Computed values

## V5O6 [R-3, no. 148]
r2SCAN+U results
bulk modulus B: 180 GPa

## TiCrSi2 [Immm, no. 71]
r2SCAN meta-GGA results
magnetic moment: 0.00 μ_B/atom

## Sc46Ta15Al47 [Fm-3m, no. 225]
r2SCAN meta-GGA results
ρ: 4.90 g/cc
energy relative to competing phases: 27 meV per atom
atomization energy per atom: 4.78 eV/atom
DOS at the Fermi level: 0.44 per eV per atom

## Mg3NbFeCo (331) surface [F-43m, no. 216]
r2SCAN meta-GGA results
surface energy γ: 1.53 J m-2

## Pd2Bi [C2/m, no. 12]
r2SCAN+rVV10 results
enthalpy of formation: -0.22 eV/atom

## V3WN4 [P-6m2, no. 187]
r2SCAN meta-GGA results
ρ: 9.12 g/cc
energy relative to competing phases: 16 meV per atom
atomization energy per atom: 6.26 eV/atom
DOS at the Fermi level: 0.31 per eV per atom

## BaC2 [Cmcm, no. 63]
a learned potential, on a structure that the potential relaxed and DFT didn't results
volume of the MLFF-optimized structure without DFT optimization: 21.21 Å^3/atom
ΔE_f with both energy and relaxation from an ML potential instead of DFT: -0.033 eV/atom
MLP-predicted formation energy with respect to competing phases for a structure relaxed by the MLP only, without DFT: 120 meV per atom
expt.: BaC2 (I4/mmm): formation enthalpy -18 kcal/mol (298 K)

## YCoTiI7 [P-3]
r2SCAN+U+rVV10 results
enthalpy of formation: -1.03 eV/atom

## Ag3As2 [C2/m, no. 12]
r2SCAN+rVV10 results
magnetic moment: 0.00 μ_B/atom

## Fe9(OH)27·5H2O [P1]
r2SCAN+U+rVV10 results
ρ: 2.78 g/cc
energy relative to competing phases: 49 meV per atom

## Nb3Mn3ZnSi2 (121) surface [Pnma, no. 62]
r2SCAN meta-GGA results
surface energy γ: 2.09 J m-2

## Ni2OsO4 [I41/amd, no. 141]
r2SCAN+U results
maximum local magnetic moment: 1.73 μ_B
net magnetization: 0.00 T